Calculated properties

[the study of a defect (r2SCAN+rVV10, against HSE06's band edges)] SiSe2 in P21/c, P on Se's site: formation energy of the defect with the Fermi level at mid-gap, under growth conditions that favour it = 1.07 eV
[the study of a defect (r2SCAN, against HSE06's band edges)] GaAlAsP in R3m, titanium-on-aluminum substitution: formation energy of the defect with the Fermi level at mid-gap, under growth conditions that favour it = 2.08 eV
[the study of a defect (r2SCAN, against HSE06's band edges, with one trapped carrier's self-interaction removed)] cubic strontium titanium trioxide in Pm-3m, lead-on-titanium substitution: formation energy of the defect with the Fermi level at mid-gap, under growth conditions that favour it = 1.22 eV
[the study of a defect (r2SCAN+rVV10, against HSE06's band edges, with one trapped carrier's self-interaction removed)] ordered MgTe0.5Se0.5 in R3m, interstitial oxygen: formation energy of the defect with the Fermi level at mid-gap, under growth conditions that favour it = 1.82 eV, formation energy of the interstitial with the Fermi level at midgap, referenced to the pure element = -2.26 eV
[the study of a defect (r2SCAN, against HSE06's band edges)] ZnIn4P4S in R3m, interstitial iodine: formation energy of the defect with the Fermi level at mid-gap, under growth conditions that favour it = 2.87 eV, formation energy of the interstitial with the Fermi level at midgap, referenced to the pure element = 1.81 eV
[the study of a defect (r2SCAN, against HSE06's band edges)] La3YO6 in R-3, interstitial nickel: formation energy of the defect with the Fermi level at mid-gap, under growth conditions that favour it = 1.92 eV, Ni_i formation energy (E_F at midgap, elemental Ni reference) = 1.92 eV
[the study of a defect (r2SCAN, against HSE06's band edges)] In4GeS4 in Pa-3, vanadium-on-germanium substitution: formation energy of the defect with the Fermi level at mid-gap, under growth conditions that favour it = 2.98 eV
[the study of a defect (r2SCAN, against HSE06's band edges)] Cd2GeSiP4 in I-4, interstitial oxygen: formation energy of the defect with the Fermi level at mid-gap, under growth conditions that favour it = 2.01 eV, formation energy of the interstitial with the Fermi level at midgap, referenced to the pure element = -2.25 eV
[the study of a defect (r2SCAN+rVV10, against HSE06's band edges, with one trapped carrier's self-interaction removed)] ordered Mg0.25Cd0.75S in P-43m, thallium-on-cadmium substitution: formation energy of the defect with the Fermi level at mid-gap, under growth conditions that favour it = 0.21 eV
[the study of a defect (r2SCAN+rVV10, against HSE06's band edges)] Ge4SiSe6 in Cc, Ga on Ge's site: formation energy of the defect with the Fermi level at mid-gap, under growth conditions that favour it = 0.48 eV
[the study of a defect (r2SCAN+rVV10, against HSE06's band edges)] Cs2PbO2 in P-1, C on O's site: formation energy of the defect with the Fermi level at mid-gap, under growth conditions that favour it = 5.14 eV
[the study of a defect (r2SCAN, against HSE06's band edges)] GaN (gallium mononitride), copper-on-gallium substitution: formation energy of the defect with the Fermi level at mid-gap, under growth conditions that favour it = 3.91 eV
[the study of a defect (r2SCAN, against HSE06's band edges)] Cu3PSe2S2 in Pmn21, silicon-on-phosphorus substitution: formation energy of the defect with the Fermi level at mid-gap, under growth conditions that favour it = -0.21 eV
[the study of a defect (r2SCAN, against HSE06's band edges)] Ag2CuAsO4 in P1, molybdenum-on-silver substitution: formation energy of the defect with the Fermi level at mid-gap, under growth conditions that favour it = 3.35 eV
[the study of a defect (r2SCAN, against HSE06's band edges)] In2TiO5 in Pnma, La on Ti's site: formation energy of the defect with the Fermi level at mid-gap, under growth conditions that favour it = 4.78 eV
[the study of a defect (r2SCAN, against HSE06's band edges, with one trapped carrier's self-interaction removed)] wolframite InTaO4 in P2/c, interstitial Li: formation energy of the defect with the Fermi level at mid-gap, under growth conditions that favour it = -0.24 eV, formation energy of the interstitial with the Fermi level at midgap, referenced to the pure element = -2.27 eV
[the study of a defect (r2SCAN+rVV10, against HSE06's band edges)] Ga2BiP in I-42d, interstitial zinc: formation energy of the defect with the Fermi level at mid-gap, under growth conditions that favour it = 1.90 eV, formation energy of the interstitial with the Fermi level at midgap, referenced to the pure element = 1.90 eV
[the study of a defect (r2SCAN, against HSE06's band edges)] Ag2InBSe4 in I-4, interstitial cobalt: formation energy of the defect with the Fermi level at mid-gap, under growth conditions that favour it = 2.20 eV, formation energy of the interstitial with the Fermi level at midgap, referenced to the pure element = 1.41 eV
[the study of a defect (r2SCAN, against HSE06's band edges)] BaSr3Ti4O12 in I4mm, platinum-on-titanium substitution: formation energy of the defect with the Fermi level at mid-gap, under growth conditions that favour it = 0.31 eV
[the study of a defect (r2SCAN+rVV10, against HSE06's band edges, with one trapped carrier's self-interaction removed)] ordered CdTe0.75Se0.25 in Pmm2, antimony-on-tellurium substitution: formation energy of the defect with the Fermi level at mid-gap, under growth conditions that favour it = 0.81 eV
[the study of a defect (r2SCAN, against HSE06's band edges, with one trapped carrier's self-interaction removed)] KGe2N3 in Cmc21, potassium vacancy: formation energy of the defect with the Fermi level at mid-gap, under growth conditions that favour it = 1.49 eV
[the study of a defect (r2SCAN+rVV10, against HSE06's band edges)] Hg2ZnSe3 in Cc, interstitial hydrogen: formation energy of the defect with the Fermi level at mid-gap, under growth conditions that favour it = 0.95 eV
[the study of a defect (r2SCAN, against HSE06's band edges)] BaAs2 in Pc, interstitial hydrogen: formation energy of the defect with the Fermi level at mid-gap, under growth conditions that favour it = 1.18 eV
[the study of a defect (r2SCAN, against HSE06's band edges)] Cu2ZnSnSe2S2 in Fmm2, interstitial Zn: formation energy of the defect with the Fermi level at mid-gap, under growth conditions that favour it = 2.36 eV, formation energy of the interstitial with the Fermi level at midgap, referenced to the pure element = 1.19 eV
[the study of a defect (r2SCAN, against HSE06's band edges)] MgCd2S3 in Cmc21, sulfur vacancy: formation energy of the defect with the Fermi level at mid-gap, under growth conditions that favour it = 1.47 eV
[the study of a defect (r2SCAN, against HSE06's band edges)] Bi4V2O11 in P21/c, W on V's site: formation energy of the defect with the Fermi level at mid-gap, under growth conditions that favour it = -0.01 eV
[the study of a defect (r2SCAN, against HSE06's band edges)] hexagonal dysprosium sesquioxide, interstitial hydrogen: formation energy of the defect with the Fermi level at mid-gap, under growth conditions that favour it = 1.57 eV
[the study of a defect (r2SCAN, against HSE06's band edges)] ZnO (zinc monoxide), interstitial copper: formation energy of the defect with the Fermi level at mid-gap, under growth conditions that favour it = 1.99 eV, formation energy of the interstitial with the Fermi level at midgap, referenced to the pure element = 1.99 eV
[the study of a defect (r2SCAN, against HSE06's band edges)] FeGeSi30 in P1, interstitial Te: formation energy of the defect with the Fermi level at mid-gap, under growth conditions that favour it = 0.69 eV, formation energy of the interstitial with the Fermi level at midgap, referenced to the pure element = 0.47 eV
[the study of a defect (r2SCAN+rVV10, against HSE06's band edges)] ordered Mg0.2Cd0.8Se in I-4, interstitial iron: formation energy of the defect with the Fermi level at mid-gap, under growth conditions that favour it = 1.39 eV, formation energy of the interstitial with the Fermi level at midgap, referenced to the pure element = 1.39 eV
[the study of a defect (r2SCAN+rVV10, against HSE06's band edges)] RaErAuTe3 in Cmcm, interstitial hydrogen: formation energy of the defect with the Fermi level at mid-gap, under growth conditions that favour it = 1.78 eV, formation energy of interstitial H⁺ with the Fermi level at the valence band maximum = 1.34 eV
[the study of a defect (r2SCAN+rVV10, against HSE06's band edges)] ordered Mg0.5Zn0.5Se in P-4m2, copper-on-zinc substitution: formation energy of the defect with the Fermi level at mid-gap, under growth conditions that favour it = 0.43 eV